Relaxed structures from a DFT study of As on Ga's site at the Ga core of the Lomer edge dislocation in GaAs (F-43m)

They can include metastable forms and reference structures, such as a clean host or a free molecule. Learned potentials proposed many of the starting structures, and made any amorphous part.

The defect in the dipole's cell (As281Ga279, charge +1, net moment 1 μB), relaxed in r2SCAN:
560
Lattice="19.9079 -20.1493 -2.0116 19.9108 20.1493 1.9971 0 0 16.0337" pbc="T T T"
Ga 19.947 -18.001 -0.008
As 22.042 -16.56 -0.009
As 18.079 -16.501 -0.007
Ga 24.438 -12.284 -0.01
Ga 20.449 -12.245 -0.006
Ga 16.55 -12.146 -0.006
Ga 12.633 -11.985 -0.004
As 26.513 -10.887 -0.011
As 18.534 -10.754 -0.004
As 22.461 -10.811 -0.008
As 10.615 -10.679 -0.001
As 14.64 -10.683 -0.003
Ga 8.627 -6.679 -0.006
Ga 12.608 -6.689 -0.005
Ga 16.501 -6.556 -0.013
Ga 20.386 -6.482 -0.006
Ga 24.394 -6.469 -0.009
Ga 28.482 -6.383 -0.01
Ga 32.574 -6.384 -0.011
As 10.625 -5.373 0.009
As 6.726 -5.223 -0.001
As 14.493 -5.209 -0.013
As 18.366 -5.043 0
As 22.329 -5.029 -0.008
As 26.368 -4.976 -0.009
As 34.687 -4.976 -0.014
As 30.528 -4.864 -0.011
Ga 9.374 -1.204 0.027
Ga 11.801 -1.156 0.031
Ga 5.531 -0.819 0.005
Ga 15.698 -0.816 0.009
Ga 1.53 -0.741 0.001
Ga 19.707 -0.742 -0.005
Ga 23.739 -0.698 -0.007
Ga 37.316 -0.697 -0.015
Ga 27.811 -0.624 -0.011
Ga 33.243 -0.623 -0.012
As 19.55 -19.401 1.996
Ga 18.299 -15.09 1.998
Ga 22.258 -15.137 1.996
As 20.333 -13.664 1.998
As 24.347 -13.736 1.994
As 16.477 -13.519 1.999
Ga 18.532 -9.354 1.995
Ga 22.467 -9.366 1.996
Ga 26.508 -9.396 1.993
Ga 30.527 -9.398 1.993
Ga 10.616 -9.334 2
Ga 14.633 -9.337 1.999
As 8.608 -8.014 2.001
As 12.628 -8.019 2.002
As 16.574 -7.923 1.995
As 20.477 -7.902 1.998
As 24.472 -7.929 1.995
As 28.512 -7.881 1.993
Ga 10.616 -4.024 2.005
Ga 6.831 -3.858 2.002
Ga 14.396 -3.852 1.999
Ga 18.178 -3.625 2
Ga 22.145 -3.597 1.996
Ga 26.235 -3.519 1.995
Ga 34.821 -3.518 1.991
Ga 30.528 -3.366 1.993
As 8.788 -2.514 2.005
As 12.439 -2.508 1.985
As 5.11 -2.212 2.005
As 16.121 -2.212 2.004
As 20.059 -2.146 1.998
As 24.067 -2.117 1.997
As 36.987 -2.117 1.989
As 28.226 -2.017 1.994
As 32.828 -2.017 1.992
Ga 8.181 1.926 2.011
Ga 13.037 1.934 2.014
Ga 4.05 2.105 2.006
Ga 17.18 2.106 2
Ga 21.195 2.148 1.998
Ga 25.12 2.21 1.996
Ga 35.933 2.21 1.991
Ga 28.792 2.676 1.995
Ga 32.26 2.675 1.991
As 10.614 3.115 2.004
As 6.24 3.474 2.003
As 14.988 3.469 2
As 19.098 3.586 1.998
As 23.063 3.649 1.996
As 26.769 3.931 1.995
As 34.283 3.931 1.992
As 30.526 4.274 1.994
Ga 8.604 7.726 2.002
Ga 12.633 7.726 2.002
Ga 16.701 7.857 1.995
Ga 20.693 7.903 1.996
Ga 24.592 8.005 1.996
Ga 28.509 8.164 1.995
As 10.618 9.244 2
As 14.631 9.261 1.999
As 18.678 9.332 1.995
As 22.607 9.395 1.996
As 26.502 9.468 1.997
Ga 24.635 13.583 1.994
Ga 16.754 13.681 1.999
Ga 20.761 13.669 1.997
As 18.818 15.122 1.998
As 22.78 15.109 1.997
Ga 19.947 -18.001 4
As 22.042 -16.561 3.999
As 18.079 -16.502 4.001
Ga 24.437 -12.284 3.999
Ga 20.445 -12.24 4.001
Ga 16.549 -12.144 4.002
Ga 12.632 -11.981 4.004
As 26.512 -10.886 3.997
As 22.46 -10.81 4
As 10.616 -10.673 4.004
As 14.64 -10.68 4.003
As 18.529 -10.746 4.002
Ga 8.629 -6.672 4.005
Ga 12.602 -6.674 4.003
Ga 16.501 -6.558 4.002
Ga 20.382 -6.477 4
Ga 24.393 -6.468 3.999
Ga 28.482 -6.383 3.997
Ga 32.574 -6.383 3.996
As 10.617 -5.361 4.004
As 6.725 -5.221 4.005
As 14.501 -5.216 4.003
As 18.362 -5.038 4.002
As 22.328 -5.028 4
As 26.367 -4.976 3.999
As 34.687 -4.976 3.995
As 30.527 -4.864 3.997
Ga 9.393 -1.226 4.004
Ga 11.827 -1.22 4.004
Ga 5.541 -0.816 4.006
Ga 15.687 -0.811 4.002
Ga 1.531 -0.741 4.008
Ga 19.703 -0.739 4.001
Ga 23.738 -0.698 4.001
Ga 37.316 -0.697 3.993
Ga 27.811 -0.624 3.998
Ga 33.242 -0.624 3.996
As 7.744 0.534 4.005
As 13.483 0.534 4.003
As 3.671 0.7 4.008
As 17.56 0.701 4.001
As 21.592 0.748 4.002
As 25.619 0.829 3.999
As 35.434 0.829 3.995
As 29.282 1.339 3.999
As 31.77 1.339 3.995
Ga 10.616 4.65 4.005
Ga 6.405 4.92 4.006
Ga 14.826 4.92 4.003
Ga 18.883 5.009 4.003
Ga 22.843 5.06 4.001
Ga 26.678 5.302 4
Ga 34.374 5.301 3.996
Ga 30.526 5.572 3.998
As 8.582 6.218 4.005
As 12.65 6.218 4.004
As 16.794 6.408 4.003
As 20.808 6.483 4.001
As 24.665 6.631 4.001
As 28.517 6.834 4
As 32.536 6.834 3.998
Ga 14.638 10.752 4.004
Ga 18.674 10.778 4.002
Ga 22.606 10.789 4
Ga 26.513 10.816 3.998
As 16.672 12.22 4.003
As 20.663 12.244 4.001
As 24.563 12.218 3.999
As 12.634 12.267 4.004
Ga 22.967 16.522 4.001
Ga 19.002 16.553 4.002
As 21.087 18.004 4.001
As 19.55 -19.4 6.004
Ga 18.3 -15.09 6.005
Ga 22.259 -15.138 6.002
As 20.334 -13.664 6.004
As 24.349 -13.738 6.003
As 16.478 -13.52 6.005
Ga 18.532 -9.354 6.007
Ga 22.467 -9.365 6.004
Ga 26.508 -9.396 6.001
Ga 30.527 -9.397 6
Ga 10.616 -9.334 6.009
Ga 14.633 -9.337 6.006
As 8.608 -8.013 6.009
As 12.628 -8.019 6.005
As 16.574 -7.923 6.01
As 20.477 -7.901 6.003
As 24.472 -7.929 6.003
As 28.511 -7.88 6.001
Ga 10.615 -4.024 6.003
Ga 6.831 -3.858 6.008
Ga 14.396 -3.852 6.008
Ga 18.178 -3.625 6.003
Ga 22.146 -3.597 6.003
Ga 26.235 -3.519 6.003
Ga 34.821 -3.519 5.999
Ga 30.528 -3.366 6.001
As 8.789 -2.514 6.003
As 12.439 -2.508 6.024
As 5.11 -2.212 6.008
As 16.121 -2.212 6.001
As 20.059 -2.146 6.004
As 24.067 -2.117 6.005
As 36.987 -2.117 5.997
As 28.226 -2.017 6.002
As 32.828 -2.018 6.001
Ga 8.181 1.926 6
Ga 13.037 1.934 5.992
Ga 4.051 2.104 6.01
Ga 17.18 2.106 6.002
Ga 21.195 2.148 6.005
Ga 25.12 2.21 6.003
Ga 35.933 2.209 5.999
Ga 28.792 2.676 6.003
Ga 32.26 2.675 6
As 10.614 3.115 6.005
As 6.24 3.474 6.009
As 14.988 3.469 6.006
As 19.098 3.586 6.007
As 23.063 3.648 6.004
As 26.769 3.931 6.003
As 34.283 3.93 6
As 30.526 4.273 6.001
Ga 8.603 7.727 6.007
Ga 12.633 7.727 6.007
Ga 16.701 7.857 6.011
Ga 20.695 7.904 6.005
Ga 24.595 8.008 6.004
Ga 28.511 8.168 6.002
As 10.618 9.244 6.009
As 14.631 9.261 6.009
As 18.679 9.333 6.009
As 22.608 9.397 6.005
As 26.505 9.473 6.003
Ga 24.637 13.587 6.003
Ga 16.753 13.681 6.007
Ga 20.761 13.67 6.005
As 18.817 15.122 6.006
As 22.778 15.109 6.004
Ga 19.95 -18.001 8.008
As 22.045 -16.561 8.007
As 18.081 -16.501 8.009
Ga 24.438 -12.284 8.006
Ga 20.449 -12.245 8.008
Ga 16.55 -12.146 8.009
Ga 12.633 -11.985 8.011
As 26.513 -10.887 8.006
As 18.534 -10.754 8.007
As 22.461 -10.81 8.008
As 10.615 -10.679 8.009
As 14.64 -10.683 8.008
Ga 8.627 -6.679 8.016
Ga 12.608 -6.689 8.012
Ga 16.501 -6.557 8.018
Ga 20.385 -6.482 8.007
Ga 24.394 -6.469 8.007
Ga 28.482 -6.383 8.006
Ga 32.574 -6.383 8.005
As 10.625 -5.373 8
As 6.726 -5.223 8.011
As 14.493 -5.209 8.019
As 18.366 -5.043 8.004
As 22.329 -5.029 8.007
As 26.368 -4.976 8.008
As 34.687 -4.976 8.003
As 30.528 -4.864 8.005
Ga 9.374 -1.204 7.982
Ga 11.801 -1.156 7.977
Ga 5.531 -0.819 8.008
Ga 15.698 -0.817 7.996
Ga 1.53 -0.741 8.015
Ga 19.706 -0.743 8.007
Ga 23.739 -0.699 8.009
Ga 37.316 -0.697 8.002
Ga 27.811 -0.624 8.006
Ga 33.243 -0.624 8.005
As 7.728 0.546 8.008
As 13.495 0.547 8.001
As 3.669 0.703 8.015
As 17.562 0.701 8.008
As 21.592 0.749 8.01
As 25.619 0.829 8.008
As 35.435 0.829 8.004
As 29.282 1.339 8.007
As 31.77 1.339 8.004
Ga 10.617 4.657 7.997
Ga 6.407 4.917 8.012
Ga 14.814 4.901 8.016
Ga 18.88 5.008 8.011
Ga 22.842 5.06 8.008
Ga 26.678 5.302 8.007
Ga 34.374 5.301 8.003
Ga 30.526 5.572 8.005
As 8.582 6.219 8.012
As 12.649 6.218 8.013
As 16.784 6.397 8.019
As 20.805 6.482 8.01
As 24.664 6.631 8.007
As 28.516 6.834 8.005
As 32.536 6.834 8.003
Ga 14.637 10.753 8.013
Ga 18.676 10.782 8.011
Ga 22.606 10.79 8.009
Ga 26.513 10.816 8.008
As 16.672 12.221 8.011
As 20.665 12.247 8.009
As 24.563 12.218 8.007
As 12.634 12.269 8.012
Ga 22.967 16.522 8.007
Ga 19.002 16.553 8.01
As 21.087 18.003 8.009
As 19.557 -19.4 10.013
Ga 18.301 -15.09 10.014
Ga 22.26 -15.138 10.011
As 20.335 -13.665 10.013
As 24.349 -13.737 10.011
As 16.478 -13.52 10.014
Ga 18.542 -9.365 10.011
Ga 22.47 -9.367 10.012
Ga 26.51 -9.397 10.01
Ga 30.527 -9.397 10.01
Ga 10.614 -9.346 10.015
Ga 14.636 -9.347 10.015
As 8.605 -8.027 10.014
As 12.627 -8.033 10.011
As 16.583 -7.939 10.011
As 20.48 -7.904 10.012
As 24.474 -7.929 10.011
As 28.512 -7.88 10.01
Ga 10.603 -4.085 10.02
Ga 6.814 -3.877 10.022
Ga 18.199 -3.644 10.01
Ga 22.15 -3.601 10.012
Ga 26.236 -3.52 10.012
Ga 34.822 -3.518 10.008
Ga 30.529 -3.366 10.01
As 8.805 -2.544 9.967
As 12.436 -2.541 9.987
As 5.117 -2.21 10.017
As 16.143 -2.219 9.998
As 20.063 -2.147 10.012
As 24.068 -2.118 10.013
As 36.99 -2.116 10.006
As 28.226 -2.017 10.011
As 32.83 -2.017 10.009
Ga 8.196 1.935 9.994
Ga 12.989 1.927 9.982
Ga 4.055 2.106 10.016
Ga 17.177 2.101 10.008
Ga 21.193 2.148 10.013
Ga 25.118 2.21 10.012
Ga 35.935 2.21 10.007
Ga 28.791 2.676 10.011
Ga 32.26 2.675 10.008
As 10.606 3.127 10.011
As 14.97 3.444 10.036
As 6.246 3.474 10.02
As 19.093 3.585 10.016
As 23.06 3.648 10.012
As 26.768 3.931 10.011
As 34.283 3.93 10.008
As 30.526 4.274 10.009
Ga 8.605 7.727 10.015
Ga 12.63 7.729 10.015
Ga 16.702 7.862 10.016
Ga 20.693 7.904 10.013
Ga 24.592 8.005 10.011
Ga 28.509 8.164 10.009
As 10.617 9.246 10.017
As 14.63 9.262 10.017
As 18.68 9.335 10.014
As 22.607 9.395 10.012
As 26.502 9.468 10.009
Ga 24.635 13.583 10.012
Ga 16.754 13.682 10.016
Ga 20.762 13.67 10.014
As 18.818 15.122 10.014
As 22.78 15.109 10.012
Ga 14.449 -3.881 10.05
Ga 19.95 -18.001 12.017
As 22.046 -16.561 12.015
As 18.081 -16.501 12.018
Ga 24.439 -12.284 12.015
Ga 20.449 -12.245 12.018
Ga 16.552 -12.148 12.019
Ga 12.633 -11.987 12.02
As 26.514 -10.887 12.014
As 18.535 -10.754 12.018
As 22.461 -10.811 12.017
As 10.615 -10.681 12.021
As 14.641 -10.686 12.019
Ga 8.616 -6.702 12.022
Ga 12.605 -6.712 12.02
Ga 16.531 -6.586 12.019
Ga 20.392 -6.486 12.017
Ga 24.397 -6.47 12.016
Ga 28.483 -6.383 12.015
Ga 32.574 -6.383 12.014
As 10.617 -5.399 12.021
As 14.514 -5.262 12.02
As 6.725 -5.234 12.022
As 18.372 -5.046 12.019
As 22.332 -5.03 12.016
As 26.369 -4.977 12.016
As 34.687 -4.976 12.012
As 30.528 -4.864 12.014
Ga 9.189 -1.358 12.021
As 11.853 -1.309 12.021
Ga 15.757 -0.875 12.019
Ga 5.537 -0.826 12.023
Ga 1.537 -0.743 12.025
Ga 19.709 -0.749 12.018
Ga 23.739 -0.7 12.018
Ga 37.32 -0.697 12.01
Ga 27.81 -0.624 12.015
Ga 33.244 -0.623 12.013
As 13.492 0.501 12.02
As 7.775 0.57 12.022
As 3.682 0.707 12.024
As 17.559 0.708 12.018
As 21.589 0.749 12.018
As 25.617 0.83 12.016
As 35.438 0.829 12.012
As 29.282 1.339 12.016
As 31.77 1.339 12.012
Ga 10.617 4.658 12.021
Ga 6.408 4.92 12.023
Ga 14.819 4.919 12.02
Ga 18.88 5.009 12.019
Ga 22.842 5.059 12.017
Ga 26.677 5.301 12.016
Ga 34.374 5.3 12.012
Ga 30.526 5.571 12.014
As 8.583 6.22 12.022
As 12.649 6.221 12.021
As 16.789 6.406 12.02
As 20.805 6.482 12.017
As 24.663 6.63 12.016
As 28.516 6.833 12.014
As 32.536 6.833 12.012
Ga 14.637 10.753 12.021
Ga 18.675 10.781 12.019
Ga 22.603 10.786 12.017
Ga 26.507 10.807 12.014
As 16.672 12.221 12.019
As 20.664 12.246 12.017
As 24.561 12.214 12.015
As 12.634 12.269 12.021
Ga 22.969 16.518 12.017
Ga 19.004 16.552 12.019
As 21.092 18.004 12.017
As 19.55 -19.4 14.021
Ga 18.3 -15.091 14.023
Ga 22.26 -15.138 14.021
As 20.334 -13.665 14.022
As 24.349 -13.738 14.019
As 16.478 -13.52 14.023
Ga 18.542 -9.365 14.025
Ga 22.47 -9.367 14.021
Ga 26.509 -9.397 14.019
Ga 30.527 -9.397 14.019
Ga 10.614 -9.346 14.027
Ga 14.636 -9.347 14.024
As 8.605 -8.027 14.03
As 12.628 -8.033 14.03
As 16.583 -7.939 14.028
As 20.48 -7.904 14.023
As 24.474 -7.929 14.02
As 28.512 -7.88 14.019
Ga 10.603 -4.085 14.022
Ga 6.814 -3.877 14.022
Ga 14.448 -3.88 13.99
Ga 18.199 -3.644 14.027
Ga 22.15 -3.6 14.021
Ga 26.236 -3.519 14.021
Ga 34.822 -3.518 14.016
Ga 30.529 -3.366 14.018
As 5.116 -2.21 14.03
As 16.143 -2.219 14.041
As 20.063 -2.147 14.024
As 24.068 -2.117 14.022
As 36.99 -2.116 14.014
As 28.226 -2.017 14.019
As 32.83 -2.017 14.017
Ga 4.055 2.106 14.032
Ga 17.177 2.101 14.027
Ga 21.192 2.147 14.023
Ga 25.118 2.21 14.021
Ga 35.935 2.21 14.016
Ga 28.791 2.676 14.02
Ga 32.26 2.675 14.016
As 10.606 3.127 14.032
As 14.97 3.445 14.004
As 6.246 3.474 14.025
As 19.093 3.585 14.023
As 23.06 3.648 14.021
As 26.768 3.931 14.02
As 34.283 3.93 14.016
As 30.526 4.274 14.018
Ga 8.605 7.727 14.028
Ga 12.63 7.728 14.027
Ga 16.702 7.862 14.024
Ga 20.693 7.903 14.022
Ga 24.592 8.004 14.021
Ga 28.508 8.162 14.019
As 10.617 9.246 14.026
As 14.63 9.262 14.025
As 18.679 9.335 14.022
As 22.606 9.394 14.021
As 26.502 9.467 14.02
Ga 24.628 13.577 14.02
Ga 16.753 13.681 14.024
Ga 20.76 13.668 14.022
As 18.818 15.122 14.023
As 22.779 15.108 14.021
As 8.805 -2.544 14.076
As 12.436 -2.541 14.055
Ga 8.196 1.935 14.05
Ga 12.989 1.927 14.058
As 7.728 0.546 16.037
As 13.495 0.547 16.039
As 3.669 0.703 16.034
As 17.562 0.701 16.028
As 21.592 0.749 16.027
As 25.619 0.83 16.025
As 35.435 0.83 16.02
As 29.282 1.34 16.024
As 31.77 1.339 16.021
Ga 10.617 4.657 16.045
Ga 6.407 4.917 16.034
Ga 14.814 4.901 16.023
Ga 18.88 5.008 16.028
Ga 22.841 5.059 16.026
Ga 26.677 5.301 16.025
Ga 34.374 5.3 16.021
Ga 30.526 5.571 16.023
As 8.582 6.219 16.031
As 12.649 6.218 16.029
As 16.784 6.397 16.021
As 20.805 6.482 16.025
As 24.663 6.63 16.025
As 28.516 6.833 16.024
As 32.536 6.833 16.023
Ga 14.637 10.753 16.03
Ga 18.676 10.781 16.027
Ga 22.603 10.786 16.026
Ga 26.508 10.807 16.025
As 16.672 12.22 16.028
As 20.664 12.246 16.026
As 24.561 12.213 16.025
As 12.634 12.268 16.029
Ga 22.968 16.517 16.026
Ga 19.004 16.552 16.027
As 21.092 18.004 16.026
